Calculated properties

crystal	system	functional	remark	result
thermal TaSi2 ALD on Si-terminated TaSi2(10-12) with Ta(N(CH3)2)5 as the tantalum precursor and SiH3Cl as the subsequent co-reactant	doses: 10 Pa for 2 s then 100 Pa for 10 s, with 5 s purges	a mean-field microkinetic model on r2SCAN+rVV10//rev-vdW-DF2 (worse than guessing on published processes)	this model missed its lab check; the model has no sink for the precursor's carbon, so any that stays limits growth; saturation is unsure, as dense layers rebuild the surface; no growth of TaSi2, with solid Si3N4 favoured; that may be false, as this functional puts deposition too far uphill; not yet steady	net number of Si atoms deposited per unit area per cycle at 100 °C 0.00 atoms/nm²; net number of Ta atoms deposited per unit area per cycle at 100 °C 0.00 atoms/nm²
WSi2 film grown by thermal ALD from sequential WCl5 and SiH3N(CH3)2 exposures, in that order, on Si-terminated tetragonal-phase WSi2(112)	doses: 10 Pa for 2 s then 100 Pa for 10 s, with 5 s purges	a mean-field microkinetic model on rev-vdW-DF2 (worse than guessing on published processes)	this model missed its lab check; some by-products' volatility is assumed; saturation is unsure, as dense layers rebuild the surface; by-products leave only because the model's crowding weakens their binding; self-limited growth; the amount may depend on the film's assumed reach	net number of Si atoms deposited per unit area per cycle at 300 °C 5.2 atoms/nm²; net number of W atoms deposited per unit area per cycle at 300 °C 2.6 atoms/nm²
thermal ALD of TiSi2 on Si-terminated C54-TiSi2(111) from Ti(CH3CH(CH3)O)4, then SiHCl3, then H2	doses: 10 Pa for 2 s then 100 Pa for 10 s then 100 Pa for 10 s, with 5 s purges	a mean-field microkinetic model on rev-vdW-DF2 (worse than guessing on published processes)	this model missed its lab check; the model has no sink for the precursor's carbon, so any that stays limits growth; saturation is unsure, as dense layers rebuild the surface; no growth of TiSi2, with solid TiC favoured; that may be false, as this functional puts deposition too far uphill; the amount may depend on the film's assumed reach	net number of Si atoms deposited per unit area per cycle at 100 °C 0.00 atoms/nm²; net number of Ti atoms deposited per unit area per cycle at 100 °C 0.00 atoms/nm²